{"formula": "amorphous 1:3:2 indium-gallium-zinc oxide", "case": "O atom (bonded to 1 In and 2 Ga; 3.49 Å from the defect) at an O vacancy (charge +2; the missing O was bonded to 3 Ga; nearest metals Ga at 1.9 Å, Ga at 2.1 Å, Ga at 2.4 Å, Ga at 3.3 Å and Ga at 3.3 Å)", "xc": "r2SCAN", "remark": "not checked against measurements; a learned potential made the glass; includes a lasting rearrangement of the glass; without the cell's charged background, about 0.2 eV higher per unit of positive charge; with the core hole its sign may differ", "O 1s XPS binding energy shift (initial-state approximation) referenced to the mean of all O sites in the defect-free film [eV]": -0.28, "O 1s binding energy shift without final-state effects, relative to the same atom in the absence of the defect [eV]": -0.33}
{"formula": "amorphous gallium-zinc oxide (1:1 Ga:Zn)", "case": "Ga atom (bonded to 4 O; 2.76 Å from the defect) at an O vacancy holding one H (charge +1; as H on metal; the missing O was bonded to 1 Ga and 3 Zn; nearest metals Ga at 1.9 Å, Zn at 2.1 Å, Zn at 2.7 Å, Ga at 2.8 Å and Zn at 3.1 Å)", "xc": "HSE06 on r²SCAN geometries", "remark": "such values missed their lab check; a learned potential made the glass", "⁷¹Ga C_Q [MHz]": 21.1}
{"formula": "single Hf atom on freestanding 1H-phase MoSe2 monolayer with both Se atoms removed from each of two neighbouring columns", "xc": "RPBE on r²SCAN+rVV10 geometries", "remark": "not checked against measurements; leaving the opening costs more", "permeation barrier across the sheet, referenced to the landing site [eV]": 1.04}
{"formula": "Sn substituting for Al at the Σ3 (111)[1-10] symmetric tilt grain boundary in CsCl-type IrAl", "case": "one solute atom per 0.62 nm²", "xc": "r2SCAN", "remark": "not checked against measurements; the fracture surfaces are metastable", "Rice-Wang ΔW_sep per solute, most favorable free-surface site on either side of the fracture (< 0 embrittling) [eV]": -1.11, "Δ(2γ_int), solute at its most stable site on either fracture surface [J m⁻²]": -0.29, "E_seg^FS (substitutional in bulk IrAl → lowest-energy site on either fracture surface, negative = bound) [eV]": -3.74}
{"formula": "N2O on clean monoclinic HfO2(001)", "case": "molecularly adsorbed at 0.95 per nm²", "xc": "r²SCAN+rVV10", "remark": "the surface is metastable, as it has a lower form", "adsorption energy E_ads (negative = exothermic) [eV]": -0.76}
{"formula": "α-cristobalite SiO2(101) with a single-silanol density of 4.9 nm⁻²", "case": "band of the O-H stretch of weakly hydrogen-bonded OH bonded to Si (the lower in wavenumber of 2 such; one mode per cell) at the reacting site before the step O-Hf(C5H5)2Cl* + H2O → O-Hf(C5H5)2(OH)* + HCl (earlier: HfCp2Cl2 binds at O-H and loses Cl as HCl), 1.6 nm² supercell", "xc": "rev-vdW-DF2", "mean internuclear distance r of the bonds taking part in the stretch [angstrom]": 0.979}
{"formula": "amorphous 3:1:1 indium-gallium-zinc oxide", "case": "O atom (bonded to 2 In and 1 Ga; 3.65 Å from the defect) at an O vacancy (charge 0; the missing O was bonded to 2 In and 1 Ga; nearest metals In at 1.6 Å, Ga at 1.7 Å, In at 2.2 Å, In at 3.1 Å and Zn at 3.5 Å)", "xc": "HSE06 on r²SCAN geometries", "remark": "such values missed their lab check; a learned potential made the glass", "¹⁷O quadrupole coupling C_Q (eQV_zz/h) [MHz]": 3.66}
{"formula": "rutile (titanium dioxide)", "case": "vacancy-magnesium pair (V_O–Mg_Ti), charge -1, spin 1/2, about C1 symmetry, nucleus: O with 3 Ti at 1.88 to 2.04 Å, 2.04 Å from the atom with the most spin, mean of 2 alike", "xc": "PBEsol on HSE06 geometries", "isotropic hyperfine interaction with the oxygen-17 nucleus [MHz]": 3.46, "electron–nuclear dipolar coupling constant T for ¹⁷O (A∥ = A_iso + 2T) [MHz]": -1.63, "spin density integrated over the atom's Voronoi cell [electrons]": 0.010}